Simulation summary

crystal  space group  system  theory  remark  principal ¹¹⁹Sn hyperfine coupling constant of smallest magnitude [MHz]  ¹¹⁹Sn HFC tensor principal value (second largest in magnitude) [MHz]  A(¹¹⁹Sn) principal value (largest in magnitude) [MHz]
rutile SnO2  P4_2/mnm, no. 136  complex of N replacing O and N replacing O, charge +1, spin 1/2, about C1 symmetry, nucleus: Sn with 5 O at 2.05 to 2.10 Å and 1 N at 2.17 Å, 2.95 Å from the atom with the most spin  HSE06 hybrid DFT  this charge is never the stable one; the isotropic part lacks core polarization  -423  -425  -500